Calculations on hexagonal LiCoCu2 (P-6m2) with r2SCAN yield a crystallographic density D_x of 6.88 g/cc, a decomposition energy (negative if stable) of 134 meV atom⁻¹, an E_coh of 3.42 eV/atom and a DOS(E_F) of 0.54 per eV per atom.

Calculations on tetragonal TiTa3Se2 (P4mm) with r2SCAN yield a formation enthalpy of -0.7 eV/atom.